Calculated properties

compound & method & remark & ETS − EIS, with the adsorbed reactant as initial state [eV] \\
\hline
loss of the CH3C(O)CHC(CH2)O ligand from adsorbed Rh(CH3C(O)CHC(CH2)O)(CO)2, giving Rh(CO)2* + CH3C(O)CHC(CH2)O*, on Rh(100) & optB88-vdW//rev-vdW-DF2 & the same calculation in rev-vdW-DF2 missed its lab check & 0.41 \\
the reaction BH2OC(CH3)(CHC(CH3)(O))* → BHOC(CH3)(CHC(CH3)(O))* + H* on Mo(110) & optB88-vdW//rev-vdW-DF2 & the same calculation in rev-vdW-DF2 missed its lab check; a lower, chelated state may have been missed & 0.31 \\